We ran r2SCAN+rVV10 on hexagonal TbBr₃ (terbium(III) bromide) in P6₃/mmc, #194 and found that its VB1–VB2 splitting is 0.36 eV.
When rhombohedral Li₄Sm₃DyTe₈ in R3̄m, #166 is calculated with r2SCAN+rVV10, the VB1–VB2 splitting is 0.02 eV.
When monoclinic C₄H₈Cl₂GeO₂ in C2/c, #15 is calculated with r2SCAN+rVV10, the VB1–VB2 splitting is 0.00 eV.
We ran r2SCAN+rVV10 on monoclinic Rb₂CaSn₂S₄ in C2/m, #12 and found that its VB1–VB2 splitting is 1.54 eV.
When tetragonal Zr₂Pd₂AlSb in I4̄2d, #122 is calculated with DFT (r2SCAN), the VB1–VB2 splitting is 0.00 eV.
We ran DFT (r2SCAN) on cubic Tl₂BaO₄ in Fd3̄m, #227 and found that its VB1–VB2 splitting is 0.00 eV.
We ran r2SCAN+rVV10 on CeNCl in R-3m and found that its VB1–VB2 splitting is 0.90 eV.
We ran r2SCAN+rVV10 on monoclinic Na₃Ca₂NbSe₆ in C2/m, #12 and found that its VB1–VB2 splitting is 0.00 eV.
When monoclinic NaPb₂YBr₈ in P2/m, #10 is calculated with r2SCAN+rVV10, the VB1–VB2 splitting is 0.04 eV.
We ran r2SCAN+rVV10 on monoclinic RbZrS₂F in P2₁/m, #11 and found that its VB1–VB2 splitting is 0.02 eV.
When orthorhombic SrGeS₂ in Pmc2₁, #26 is calculated with DFT (r2SCAN), the VB1–VB2 splitting is 0.01 eV.
When Mg7SBr12 in R-3 is calculated with r2SCAN+rVV10, the VB1–VB2 splitting is 0.00 eV.
We ran r2SCAN+rVV10 on monoclinic Ge₃SeS₂ in P2₁/m, #11 and found that its VB1–VB2 splitting is 0.19 eV.
We ran DFT (r2SCAN) on K2Pt(NO2)4Br2 in P21/c and found that its VB1–VB2 splitting is 0.00 eV.
We ran DFT (r2SCAN) on RbBa3BiO6 in R-3c and found that its VB1–VB2 splitting is 0.00 eV.
When tetragonal LiAgCl₂ in I4̄2d, #122 is calculated with DFT (r2SCAN), the VB1–VB2 splitting is 0.15 eV.
When orthorhombic Ba₂BeP₂ in Ibam, #72 is calculated with r2SCAN+rVV10, the VB1–VB2 splitting is 0.04 eV.
We ran r2SCAN+rVV10 on KCeCuTe3 in Cmcm and found that its VB1–VB2 splitting is 0.03 eV.
We ran DFT (r2SCAN) on orthorhombic Ba₄GaTaO₈ in Cmmm, #65 and found that its VB1–VB2 splitting is 0.00 eV.
We ran r2SCAN+rVV10 on monoclinic C₁₀H₈Cl₄O₆Pb in C2/c, #15 and found that its VB1–VB2 splitting is 0.00 eV.
We ran DFT (r2SCAN) on pyrochlore Pb₂Ir₂O₇ and found that its VB1–VB2 splitting is 0.00 eV.
We ran r2SCAN+rVV10 on monoclinic Na₃Dy₂TmTe₆ in C2/m, #12 and found that its VB1–VB2 splitting is 0.00 eV.
When monoclinic Pb₃ZrTi₂O₉ in Cm, #8 is calculated with DFT (r2SCAN), the VB1–VB2 splitting is 0.58 eV.
We ran DFT (r2SCAN) on monoclinic Sr₂AgTcO₆ in P2₁/c, #14 and found that its VB1–VB2 splitting is 0.00 eV.